Simulation summary

NH2 on Pt(111) with one fcc-hollow O per four surface Pt atoms in a (2×2) arrangement, coverage 0.94 × 10¹⁴ cm⁻², molecular state by r2SCAN+rVV10 → shortest bond length between an N atom of the adsorbate and an Pt atom of the surface 2.05 Å, largest N-H bond length change upon adsorption -0.011 Å